Calculated properties

Crystal  Space group  System  Theory  Remark  Result
MnPt₂Ni₃  Pmmm, No. 47  at 8 GPa  r2SCAN meta-GGA  -  density of states within about 0.2 eV of the Fermi level 0.785 states/eV per atom; spin polarisation near the Fermi level -39.28 %; largest spin moment on one atom 3.570 μB
CrZnO₂  R-3m, No. 166  -  DFT (PBEsol)  -  density of states within about 0.2 eV of the Fermi level 0.337 states/eV per atom; mean Fermi velocity 3.666 10⁵ m/s; spin polarisation near the Fermi level 56.45 %; largest spin moment on one atom 2.525 μB
Ta₄Nb₂C₃  P3m1, No. 156  -  TASK  -  density of states within about 0.2 eV of the Fermi level 0.228 states/eV per atom
Mn₂InAl  P4/mmm, No. 123  -  r2SCAN meta-GGA  -  density of states within about 0.2 eV of the Fermi level 0.693 states/eV per atom; mean Fermi velocity 3.991 10⁵ m/s; spin polarisation near the Fermi level -57.37 %
Ga4N2PSb  R3m  on the lattice of Al4N2PSb  OFR2  -  density of states within about 0.2 eV of the Fermi level 0.178 states/eV per atom
L12 AuCu3  Pm-3m  -  OFR2  -  density of states within about 0.2 eV of the Fermi level 0.287 states/eV per atom
Hf4AuCdC2  P-6m2  -  TPSS  -  density of states within about 0.2 eV of the Fermi level 0.545 states/eV per atom
IrNiCu₅  Cm, No. 8  -  DFT (PBEsol)  -  density of states within about 0.2 eV of the Fermi level 0.597 states/eV per atom
RuNi₅Cu₂  P-6m2, No. 187  at 2.5 GPa  DFT (PBEsol)  -  density of states within about 0.2 eV of the Fermi level 1.601 states/eV per atom; spin polarisation near the Fermi level -63.97 %; largest spin moment on one atom 0.722 μB
HfV₂C₂  Immm, No. 71  -  r²SCAN-L  -  density of states within about 0.2 eV of the Fermi level 0.357 states/eV per atom
L12 TaCo3  Pm-3m  +2.25% shear strain between [001] and [110]  WC+SOC  -  density of states within about 0.2 eV of the Fermi level 0.980 states/eV per atom; mean Fermi velocity 2.515 10⁵ m/s
USiS  P4/nmm  +0.8% biaxial strain in the (001) plane  PBEsol+SOC  -  density of states within about 0.2 eV of the Fermi level 1.676 states/eV per atom; largest spin moment on one atom 1.205 μB; largest orbital moment on one atom, in size 1.552 μB
GeH₄  Pmma, No. 51  -  mTASK  -  density of states within about 0.2 eV of the Fermi level 0.130 states/eV per atom
Mg3Y2Co2  Cmmm  +2.4% shear strain between [100] and [010]  HSE06 hybrid DFT  -  density of states within about 0.2 eV of the Fermi level 0.340 states/eV per atom; energy relative to the unstrained cell 1.414 meV/atom; shear stress 0.816 GPa
WAs2  Cmc21  -1.5% uniaxial strain along [001]  DFT-LDA  -  density of states within about 0.2 eV of the Fermi level 0.220 states/eV per atom
TaW₂Se₄Te₂  P3m1, No. 156  -  rVV10  -  density of states within about 0.2 eV of the Fermi level 0.548 states/eV per atom
MgTaOs2  P4/mmm  -  optPBE-vdW  -  density of states within about 0.2 eV of the Fermi level 0.674 states/eV per atom; mean Fermi velocity 4.299 10⁵ m/s
WTe₃  Cmcm, No. 63  shear strain of +1.8% between the [001] and [100] directions  r²SCAN+rVV10  -  density of states within about 0.2 eV of the Fermi level 0.365 states/eV per atom; energy relative to the unstrained cell 1.597 meV/atom; shear stress 1.104 GPa
Fe₃Pt₂Ni₅  P4/mmm, No. 123  -  DFT (PBEsol)  -  density of states within about 0.2 eV of the Fermi level 1.103 states/eV per atom; spin polarisation near the Fermi level -49.83 %; largest spin moment on one atom 2.700 μB; orbital moment of the most magnetic element 0.059 μB
CoLi₇  Fm-3m, No. 225  -  DFT (PBEsol)  not the ground state  density of states within about 0.2 eV of the Fermi level 0.635 states/eV per atom; spin polarisation near the Fermi level -37.09 %; shear modulus (Hill average) 11.27 GPa; Young's modulus (Hill average) 28.46 GPa; elastic constant C11 27.25 GPa; elastic constant C12 16.38 GPa
HgZnSSe  P2/m, No. 10  constrained to the CdZnSSe lattice  r2SCAN meta-GGA  -  density of states within about 0.2 eV of the Fermi level 0.270 states/eV per atom
CaAuGa₆  P4/mmm, No. 123  -  r²SCAN+D3(BJ)  -  density of states within about 0.2 eV of the Fermi level 0.274 states/eV per atom
CdZn₂BiSb  P-3m1, No. 164  -  N12  -  density of states within about 0.2 eV of the Fermi level 0.341 states/eV per atom
TiCo  Pm-3m, No. 221  (110) biaxial strain, ε = -1%  r2SCAN meta-GGA  -  density of states within about 0.2 eV of the Fermi level 0.587 states/eV per atom; mean Fermi velocity 4.322 10⁵ m/s; spin polarisation near the Fermi level 68.13 %; largest spin moment on one atom 1.389 μB